Ga3BP4 (space group Amm2) by GGA-PBEsol => polycrystalline P-wave velocity 6.711 km s⁻¹, polycrystalline transverse sound velocity 3.969 km s⁻¹, θ_D^el 501.4 K
IrPSe (space group Pmn21) by PET-OMat-S+D3(BJ) (machine-learned potential) => isotropic shear modulus μ (Hill approximation) 104.0 GPa, E_Hill 260.8 GPa, Poisson's ratio (Voigt–Reuss–Hill average) 0.254, polycrystalline P-wave velocity 5.637 km s⁻¹, polycrystalline transverse sound velocity 3.239 km s⁻¹, θ_D^el 417.6 K
SrAg2S2 (space group I41/amd), -2% uniaxial strain along [110] by PET-OMat-S (machine-learned potential) => E_strain 0.941 meV per atom, uniaxial tensile stress (negative in compression) -0.633 GPa
Au2Al2SSe3 (space group C2) by HSE06 hybrid DFT => calculated bandgap 2.5 eV
CsH2N (space group Cm, no. 8), -1% (100) biaxial strain by GGA-PBEsol (remark: without LO-TO splitting) => ω_max(Γ) 3357 cm^-1
BaSrCa2O4 (space group Cmmm, no. 65) by rigid-ion Morse (force field) => θ_D^el 399.1 K
BaNiGa2 (space group R-3m, no. 166) by GGA-PBEsol => electron-phonon resistivity at 300 K 35 uOhm cm
TaRu5 (space group P4/mmm, no. 123) by GGA-PBEsol => volume 14 Å³/atom
Sn5ZnS3Se3 (space group R3, no. 146) by GGA-PBEsol => E_f -0.3 eV/atom
In4Co4BiSb3 (space group P-43m, no. 215) by r2SCAN+SOC => volume 20 Å³/atom
GaB3As3Sb (space group P3m1, no. 156) by MS1 => E_f 0.1 eV/atom
SrLiAs (space group P6_3/mmc, no. 194) by optB88-vdW => elastic stiffness coefficient c13 20.80 GPa, elastic stiffness coefficient c33 66.04 GPa, elastic stiffness coefficient c44 35.65 GPa, Poisson's ratio (Voigt–Reuss–Hill average) 0.169, polycrystalline P-wave velocity 4.750 km s⁻¹, polycrystalline transverse sound velocity 2.998 km s⁻¹
Ag2O3 (space group Fdd2), -3% biaxial strain in the (100) plane by MACE-MPA-0 (machine-learned potential) => lowest q = 0 optical phonon frequency ν_opt (minus sign if imaginary) 77.26 cm^-1
ScInN2 (space group P4/nmm), +0.75% biaxial strain in the (001) plane by GGA-PBEsol => volume 12 Å³/atom
KCaAs (space group P4/nmm, no. 129) by r2SCAN meta-GGA => CBM effective mass 0.27 m0
TiSiO4 (space group P6_3mc, no. 186) by r2SCAN+rVV10 (remark: doubtful) => harmonic average of the effective mass of holes over crystal directions 1.859 m0
MgVO2 (space group C2/m, no. 12), uniaxially strained by -1% along [100] by GGA-PBEsol => volume 9 Å³/atom
In3Al2P4Sb (space group R3m, no. 160) by GGA-PBEsol => lowest q = 0 optical phonon frequency ν_opt (minus sign if imaginary) 28.15 cm^-1
Pb2AlTaO6 (space group Fm-3m, no. 225), -3% equibiaxial strain in (001), other strain components zero by OFR2 => E_strain 33.49 meV per atom, direction-averaged in-plane stress σ_ip (positive for tension) -15.88 GPa
MgSc2O4 (space group R3m) by r2SCAN meta-GGA => calculated lowest direct band-gap energy E_dir 4.630 eV
ScAl3 (space group R-3m) by HISS+SOC => density of states within about 0.4 eV of the Fermi energy 0.273 states/eV per atom
MnPd2Pb (space group Fm-3m, no. 225), +2.4% (001) biaxial strain by r2SCAN+SOC => density of states within about 0.2 eV of the Fermi energy 0.462 states/eV per atom, max. atomic spin moment m_s 4.238 μ_B, maximum absolute local orbital moment 0.007 μ_B
CrAu5 (space group Cmmm), on the lattice of WAu5 by r2SCAN+rVV10 => density of states within about 0.2 eV of the Fermi energy 0.315 states/eV per atom, spin polarisation near the Fermi level 2.85 %, max. atomic spin moment m_s 3.902 μ_B
K2PdSe2 (space group Cmc2_1, no. 36) by GGA-PBEsol => CBM effective mass 0.60 m0
SbRh3 (space group Pm-3m, no. 221) by r2SCAN meta-GGA => E_f -0.3 eV/atom
Ag2ZnPbTe4 (space group I-42m, no. 121), 4 GPa by MACE-MPA-0 (machine-learned potential) => volume 31 Å³/atom
VMoSi3Ge (space group Cm, no. 8) by GGA-PBEsol => density of states within about 0.4 eV of the Fermi energy 0.339 states/eV per atom, isotropic shear modulus μ (Hill approximation) 153.2 GPa, E_Hill 362.5 GPa, maximum phonon frequency at Γ (simulation cell) 401.3 cm^-1, VMoSi4–VMoGe4 mixing energy (C2/m endmembers as reference) 17.22 meV per atom, Poisson's ratio (Voigt–Reuss–Hill average) 0.183
Pt2PdGa (space group P4/mmm) by HISS+SOC => calculated bandgap 0.0 eV
Ga3BP3Sb (space group Amm2, no. 38) by GGA-PBEsol => calculated lowest direct band-gap energy E_dir 0.782 eV
Ge2Si3 (space group R-3m) by PET-OMAD-S (machine-learned potential) => E_f 0.0 eV/atom
Cu2InAlO4 (space group C2/m, no. 12) by GGA-PBEsol => E_f -1.6 eV/atom
ordered AlP0.25As0.75 (space group Pmm2, no. 25), uniaxially strained by -1.5% along [001] by SOGGA11-X => calculated lowest direct band-gap energy E_dir 3.760 eV